cubic Cl₆K₂Sn was studied in LAK (remark: doubtful), where its hole effective mass (harmonic mean over directions) equals 1.380 m_0.

FeNiTiZn in F4̄3m, no. 216 was studied in GGA-PBEsol, where its minimum optical phonon frequency ω_min at the Γ point (imaginary modes negative) equals 227.3 cm^-1.

Fe3Co2 in P-3m1 (-4.5% biaxial strain in the (0001) plane) was studied in MEAM (force field), where its strain energy per atom equals 67.21 meV/atom and its average in-plane stress (tensile positive) equals -19.47 GPa.

In the lab, unstrained CoPd3 (phase not stated) shows a saturation moment per atom of 0.84 μB. Within LDA, CoPd₃ in P6₃/mmc, no. 194 (+0.75% biaxial strain in the (0001) plane) is found to have a magnetic moment per atom of 0.78 Bohr magnetons per atom.

Hf₃In₂ in R3̄m, no. 166 (at 0.5 GPa) was studied in r²SCAN, where its R(589 nm) equals 50.40 %, its refractive index at 589 nm equals 3.461, its imaginary part of the refractive index at 589 nm equals 2.830, its refractive index at 193 nm equals 1.392 and its imaginary part of the refractive index at 193 nm equals 2.264.

Within SevenNet-l3i5 (machine-learned potential), IrMo₂O₆ in P3̄m1, no. 164 (remark: not the ground state; doubtful: it relaxed to a cell whose proportions differ from the given one's by over 8%) is found to have a Voigt–Reuss–Hill shear modulus of 69.89 GPa, an aggregate Young's modulus Y (VRH) of 194.5 GPa, a C11 of 443.2 GPa, a C12 of 286.5 GPa, a C13 of 251.3 GPa and a C33 of 305.1 GPa.

Within mBEEF, Mg2SeS in P-4m2 (-2% uniaxial strain along [100]) (remark: doubtful) is found to have a hole effective mass (harmonic mean over directions) of 0.718 m_0.

Within EAM (force field), Co₇Zr in P6̄m2, no. 187 is found to have a Voigt–Reuss–Hill shear modulus of 55.64 GPa, an aggregate Young's modulus Y (VRH) of 151.1 GPa, a C11 of 246.0 GPa, a C12 of 154.1 GPa, a C13 of 123.4 GPa and a C33 of 299.3 GPa.

Within LDA, Na6Si2O7 in P2/c (-1% biaxial strain in the (001) plane) is found to have a theoretical minimum direct band gap of 3.355 eV.

Within GGA-PBEsol, Al₂CoPt in P2₁, no. 4 (-1.5% uniaxial strain along [100]) is found to have an electronic density of states near the Fermi level (within about 0.2 eV) of 0.664 states/eV per atom, a spin polarization P close to the Fermi level of -18.27 %, a largest single-site spin moment (m_max) of 0.512 μB, a strain energy per atom of 1.938 meV/atom and an axial stress under uniaxial loading (tensile positive) of -3.092 GPa.

Within GGA-PBEsol, Co₃Fe₄Mn in Pmmm, no. 47 (on the lattice of Fe4Pt3Mn) is found to have an electronic density of states near the Fermi level (within about 0.2 eV) of 1.296 states/eV per atom, a spin polarization P close to the Fermi level of -69.78 % and a largest single-site spin moment (m_max) of 3.380 μB.

GeSn in P6₃mc, no. 186 was studied in MACE-MPA-0 (machine-learned potential), where its minimum optical phonon frequency ω_min at the Γ point (imaginary modes negative) equals 48.47 cm^-1.

Ga7AlN8 in Cm (at 6 GPa) was studied in mBJ, where its hole effective mass (harmonic mean over directions) equals 0.724 m_0.

Within PET-OMAD-S (machine-learned potential), BeLi₂Si in F4̄3m, no. 216 (remark: without LO-TO splitting) is found to have a highest optical phonon frequency at Γ of 475 cm^-1.

Within EV93, Y2ScAlN4 in Pmmm (remark: doubtful) is found to have a m_e* of 0.27 m_0.

C₄CoCsO₄ in I4̄, no. 82 was studied in v2-sregTM, where its theoretical bandgap equals 3.84 eV.